{"formula": "second intermediate in the aqueous oxidation of the Si-C bond of Si(OH)F2-CH2SiH3 (a cluster model of SiC or SiCO) by H2O2 with F⁻", "case": "3 further explicit waters, etchant at 1 mol/L, its parts already together, multistep oxidation; at this point: adduct", "xc": "ωB97M-V/SMD//B3LYP-D4", "Wiberg bond index (WBI) for the Si-C bond to the departing group": 0.69, "IAO partial charge of the central Si [e]": 1.83, "net atomic charge of the leaving C from IAO population analysis [e]": -1.10}
{"formula": "second intermediate in the aqueous oxidation of the Si-C bond of SiF3-CH2SiH3 (a cluster model of SiC or SiCO) by HO2⁻", "case": "3 further explicit waters, etchant at 1 mol/L, multistep oxidation; at this point: adduct", "xc": "ωB97M-V/SMD//B3LYP-D4", "Wiberg bond index (WBI) for the Si-C bond to the departing group": 0.70, "IAO partial charge of the central Si [e]": 1.84, "net atomic charge of the leaving C from IAO population analysis [e]": -1.10}
{"formula": "the second transition state in the aqueous cleavage of the Si-C bond of Si(OSiH3)2(OH)-CH3 (a cluster model of a low-k organosilicate) by NH2O⁻", "case": "3 further explicit waters, etchant at 1 mol/L, associative path; at this point: Si-C breaks and H transfer", "xc": "ωB97M-V/SMD//B3LYP-D4", "Wiberg bond index (WBI) for the Si-C bond to the departing group": 0.34, "IAO partial charge of the central Si [e]": 1.75, "net atomic charge of the leaving C from IAO population analysis [e]": -0.92}
{"formula": "Si(OH)3-CH3 cluster (model of a low-k organosilicate) at the second transition state of aqueous Si-C cleavage by OH⁻", "case": "1 further explicit water, etchant at 1 mol/L, associative path; at this point: Si-C breaks and 2 H transfers", "xc": "ωB97M-V/SMD//B3LYP-D4", "Wiberg bond index (WBI) for the Si-C bond to the departing group": 0.19, "IAO partial charge of the central Si [e]": 1.89, "net atomic charge of the leaving C from IAO population analysis [e]": -1.09}